Computed values

Compound; Space group; System; Functional; Remark; E_surf [J m-2]
(1 1 1)-oriented Cu7Co surface; Fm-3m, cubic; -; r²SCAN; -; 1.65
(1 1 0)-oriented Rh8Ni8Sc6Si7 surface; Fm-3m, cubic; no spin; r²SCAN; -; 1.98
Y2CrNiSi4; Pmmn; (105) surface; r²SCAN; -; 1.43
CoPd3As2; P-62m; (0001) surface, no spin; r²SCAN; -; 1.04
(0001)-oriented ZnGeN3H7S2 surface; R3, rhombohedral; -; r²SCAN; -; 0.25
(2 1 0)-oriented Tc2La2O7 surface; Fd-3m, cubic; -; r²SCAN; may be polar; 1.60
(1 0 0)-oriented Ga3Ru4Cr surface; I4/mmm, tetragonal; -; r²SCAN; -; 2.05
1T-MoS2; P-3m1; (20-21) surface; r²SCAN+rVV10; perhaps lowered by a distortion; 0.38
(10-13)-oriented Tc2Fe2Mg2O9 surface; P-3c1, trigonal; -; r²SCAN; -; 1.51
(1 0 3)-oriented AlFe8TaHf2 surface; P-4m2, tetragonal; -; r²SCAN; -; 2.53
(11-20)-oriented Mn3VNb2 surface; R-3m, rhombohedral; -; r²SCAN; -; 2.47
RbB2F7; C2; (100) surface; r²SCAN; -; 0.13
CuFeSi2N4; Pc; (001) surface; r²SCAN+rVV10; may be polar; 2.44
BiCd2Cl7; P21; (101) surface; r²SCAN+rVV10; -; 0.17
(2 2 1)-oriented Pt3Th surface; Pm-3m, cubic; -; r²SCAN; -; 1.50
(0 1 0)-oriented Cr4La4O11 surface; P2/c, monoclinic; -; r²SCAN+U; -; 1.47
C14 HfFe2; P63/mmc; (10-13) surface; r²SCAN; -; 2.59
(1 0 0)-oriented Al2Ga3Cu3P2Se6 surface; I-43m, cubic; -; r²SCAN+rVV10; -; 0.89
(11-22)-oriented MnLiP surface; P-62m, hexagonal; -; r²SCAN; -; 0.81
Rh2BeAl; P4/mmm; (102) surface; r²SCAN; -; 2.43
Co2Pd5PbSeS; I4mm; (001) surface; r²SCAN; -; 0.74
(1 1 0)-oriented Ga2Si2O7 surface; C2/m, monoclinic; -; r²SCAN; -; 0.67
(0001)-oriented wurtzite CuH surface; -; -; r²SCAN; may be polar; 0.54
(1 1 1)-oriented Ni2Y surface; Fd-3m, cubic; no spin; r²SCAN; -; 1.71